DFT results

Within DD-RSH-CAM, the point defect Ba_Al in zinc-blende AlSb (remark: not converged with the cell's size; spin-orbit coupling matters here, and is left out; this method missed its lab check) is found to have a transition level above valence band (+1/0) of 0.41 eV and a transition level below conduction band (+1/0) of 1.38 eV.
A C atom (in C3H7O2V; bonded to H, O and 2 C) of the adsorbed product of the step O-VO(OiPr)2* + H → O-VO(OiPr)* + iPrOH (earlier: VO(OiPr)3 binds at O-H and loses OiPr as iPrOH) on OH-terminated α-cristobalite SiO2(101) bearing 4.9 single Si–OH groups per square nanometer (0.61 nm⁻² coverage) was studied in PBEsol ΔSCF on r2SCAN+rVV10 geometries (remark: its lab check passed, but had no case like this; the product may have lower forms), where its core-level C 1s binding energy (from the vacuum level of the adsorbate-free surface, calibrated to one measured line) equals 291.53 eV.